Formula & Symmetry & Theory & Result \\
\hline
Ba-Ag-Al compound Ba$_{3}$Ag$_{4}$Al$_{2}$ & C2/m, no. 12 & DFT (r2SCAN) & avg. Bader charge (Ba) 1.21 e; avg. Bader charge (Ag) -1.13 e; avg. Bader charge (Al) 0.45 e \\
Ba$_{2}$Cu$_{2}$AlF$_{12}$ (barium copper aluminum fluoride) & P$\bar{1}$, no. 2 & DFT (r2SCAN) & avg. Bader charge (Ba) 1.77 e; avg. Bader charge (Cu) 1.60 e; avg. Bader charge (Al) 2.64 e; avg. Bader charge (F) -0.78 e \\
Hf$_{2}$AuC (hafnium gold carbide) & Cmcm, no. 63 & DFT (r2SCAN) & avg. Bader charge (Hf) 1.77 e; avg. Bader charge (Au) -1.30 e; avg. Bader charge (C) -2.24 e \\
Sc-Ti-In compound ScTi$_{5}$In$_{2}$ & Amm2, no. 38 & DFT (r2SCAN) & avg. Bader charge (Sc) 1.26 e; avg. Bader charge (Ti) 0.46 e; avg. Bader charge (In) -1.78 e \\